Calculated properties

O vacancy with 2 H atoms added near the interface between orthorhombic Hf₀.₅Zr₀.₅O₂(100) and amorphous Al₂O₃, 0.0 Å deep in a-Al₂O₃, measured from interface 1 by DFT (r2SCAN) (remark: one site in one model; a lower structure may be missing; the passivant doesn't stay bonded at the defect; a nearby site is lower; a lower state of another sort isn't counted; its depth differs with its charge; not checked against measurements) => binding energy (positive if bound) relative to 2 separate atoms of interstitial H 6.5 Å into the orthorhombic Hf0.5Zr0.5O2 (Fermi level at the VBM of orthorhombic Hf0.5Zr0.5O2) 0.38 eV